First-principles data

Within PET-OMat-S (machine-learned potential), Ca2IrRhN2 in Pmmm (on the lattice of Sr2IrRhN2) is found to have a lowest q = 0 optical phonon frequency ν_opt (minus sign if imaginary) of 51.68 cm-1.
LuSc2S4 in C2/m was studied in r2SCAN+SOC, where its DOS within ~0.4 eV of EF equals 0.309 states/eV per atom.